TlCrP2O7 in P21/c, No. 14 by r²SCAN+U shifted to the HSE06 gap => refractive index for 589 nm light polarised at an angle of 37° to the a-axis 1.80, refractive index (589 nm, 53° from c) 1.81, refractive index n_b at 589 nm 1.81
HoMnTeO6 in C2/c, No. 15 by r²SCAN+U shifted to the HSE06 gap => refractive index (589 nm, 29° from c) 1.88, refractive index for 589 nm light polarised at an angle of 30° to the a-axis 1.99, refractive index n_b at 589 nm 2.06
HfTa2Mo3 in P4/mmm, No. 123 by DFT (r2SCAN) => unscreened Drude plasma energy 6.96 eV, lowest bare plasma energy over all polarisations 5.80 eV, energy of the lowest plasmon mode 14.60 eV, localized surface plasmon resonance quality factor −ε_1/ε_2 at 633 nm 0.27, opaque-surface solar absorptance α_sol 33 %, daylight transmission at 10 nm thickness 30 %
K4BaF6 in R-3c, No. 167 by DFT (r2SCAN) => energy offset between the first and second valence bands 0.00 eV